Simulation summary

LAK on r2SCAN geometries predicts that an O atom (bonded to 1 Ga and 3 Zn; 3.38 Å from the defect) at interstitial H (charge +1; as a hydroxyl; nearest metals Zn at 2.4 Å, In at 2.7 Å, In at 2.9 Å, Zn at 2.9 Å and In at 2.9 Å) in non-crystalline InGaZnO4 (remark: such values missed their lab check; a learned potential made the glass; includes a lasting rearrangement of the glass) has a ¹⁷O NMR quadrupolar coupling parameter C_Q of 3.09 MHz.